DFT results

Compound, Space group, System, Functional, Remark, Mean outward shift of the defect site's first shell of neighbours [Å], Largest shift of a host atom [Å]
trigonal Nb3Mo3Al2C4, P3m1, "neutral C-site vacancy (site 4 of 4), 48-atom simulation cell", r²SCAN, -, -0.046, 0.080
Ti2PtNiGe2, P-4m2, "neutral Ge-on-Ni antisite, 24-atom cell", r²SCAN, -, 0.120, 0.127
Sn3Ge4S3Te4, Cm, "neutral S vacancy (site 1 of 3), 42-atom cell", r²SCAN, -, 0.007, 0.289
monoclinic KH3Cu2S2O10, C2/m, "neutral O-site vacancy (site 3 of 4), 36-atom simulation cell", r²SCAN, -, -0.149, 0.227
orthorhombic RuCo3Si8, Fmmm, "neutral Co-site vacancy (site 1 of 2), 24-atom simulation cell", r²SCAN, -, -0.034, 0.200
ZrRu2Sn, P4/mmm, "neutral Sn-on-Zr antisite, 32-atom cell", r²SCAN, -, -0.004, 0.045
Nb2RuSi2, C2/m, "neutral Nb vacancy, 30-atom cell", r²SCAN, -, -0.025, 0.195
tetragonal Pd6CuBi, P4/mmm, "neutral Pd-site vacancy (next to 4 Cu and 8 Pd), 32-atom simulation cell", r²SCAN, -, -0.060, 0.120
tetragonal Sr2Au4AlSn3, P-4m2, "neutral Sr-site vacancy, 30-atom simulation cell", r²SCAN, -, -0.008, 0.171
Hf2Pt9Bi, P4/mmm, "neutral Pt vacancy (site 2 of 4), 24-atom cell", r²SCAN, -, -0.031, 0.057
Sr3NbAl2O9, P-3m1, "neutral Nb-on-Al antisite, 45-atom cell", r²SCAN, -, 0.045, 0.129
orthorhombic Cu2InAlO4, Pmma, "neutral O-site vacancy (next to 2 Al, 1 Cu and 1 In), 32-atom simulation cell", r²SCAN, -, -0.058, 0.847
rhombohedral CoNi2CuAl4, R-3m, "neutral Cu-site vacancy, 32-atom simulation cell", r²SCAN, -, -0.071, 0.081
tetragonal Pd3Au12In, P4/mmm, "neutral Pd-site vacancy (site 1 of 2), 32-atom simulation cell", r²SCAN, -, -0.031, 0.049
monoclinic Ni2CuAl3, P2_1/m, "neutral Cu on the Ni site (site 1 of 2), 24-atom simulation cell", r²SCAN, -, 0.032, 0.036
trigonal PtSeTe, P-3m1, "neutral Te on the Pt site (next to 3 Se and 3 Te), 36-atom simulation cell", r2SCAN+D3(BJ), -, 0.245, 0.303
rhombohedral Eu3B2O6, R-3c, "neutral Eu-site vacancy, 44-atom simulation cell", PBEsol, -, 0.177, 0.396
orthorhombic ZrTi2VSi8, Amm2, "neutral Si-site vacancy (next to 8 Si, 2 Ti, 1 V and 1 Zr), 36-atom simulation cell", r²SCAN, -, -0.049, 0.280
monoclinic Sc3Zn9Al2, C2/m, "neutral Zn-site vacancy (5-fold site), 28-atom simulation cell", r²SCAN, -, -0.185, 0.329
orthorhombic Mg2Cd4SeTe5, Pmm2, "neutral Te-site vacancy (site 4 of 5), 24-atom simulation cell", r²SCAN, -, -0.220, 1.282
rhombohedral Ti2V2CrC5, R3m, "neutral C-site vacancy (next to 3 Cr and 3 Ti), 40-atom simulation cell", PBEsol, -, 0.098, 0.144
CaLa2Te3, P-3m1, "neutral La-on-Ca antisite, 24-atom cell", r²SCAN, -, 0.046, 0.056
MgCdZn4Te6, P1, "neutral Zn vacancy (site 4 of 4), 36-atom cell", r²SCAN, -, -0.125, 0.189
monoclinic Ge3As2P, C2/m, "neutral Ge-site vacancy (next to 3 As and 1 Ge), 36-atom simulation cell", r2SCAN+D3(BJ), "doubtful: the cell, or its vacuum, may be too small for this result", -0.144, 0.625